Simulation summary

We ran PBEsol ΔSCF on r2SCAN+rVV10 geometries on a surface Al atom (bonded to 3 O, and to S of the adsorbate; 0.4 Å above the adsorbate-free surface's top heavy atom) beside adsorbed atomic S on bare α-Al2O3 (0001) substrate (coverage 0.73 per nm²) (remark: its lab check passed, but had no case like this; its calibration, in a metal, may not carry over) and found that its core-level Al 2p3/2 binding energy (from the vacuum level of the adsorbate-free surface, calibrated to one measured line) is 78.68 eV. We ran HSE06 ΔSCF on r2SCAN+rVV10 geometries on a surface Al atom (bonded to F and 3 N; 1.7 Å below the adsorbate-free surface's top heavy atom) beside intact adsorbed acetic acid on partially F-terminated AlN(0001) (three F to every four top Al atoms) (coverage 1.00 per nm²) (remark: its lab check passed, but had no case like this; the slab has an unscreened polarization field; the slab's own field lowers the top's lines by roughly 0.55 eV against the substrate's; its calibration, in a metal, may not carry over; a bond of the surface opens) and found that its core-level Al 2p3/2 binding energy (from the vacuum level of the adsorbate-free surface, calibrated to one measured line) is 79.76 eV.